{"compound": "YbPO4", "space_group": "Cmcm, #63", "method": "DFT-PBEsol", "energy to lift an f electron into the empty bands, in the Hubbard-I limit [eV]": 8.1}